First-principles data

crystal	space group	system	method	remark	¹⁷O quadrupole coupling constant [MHz]	site spin magnetisation (Voronoi-cell integration) [electrons]
monoclinic HfO2	P21/c, #14	complex of S at the O position and Sn at the Hf position, charge +1, spin 1/2, on the O site with 3 Hf at a mean 2.08 Å, about C1 symmetry, nucleus: O with 3 Hf at 2.08 to 2.14 Å, 2.97 Å from the atom with the most spin	r²SCAN on HSE06 geometries	this charge is never the stable one	1.71	0.032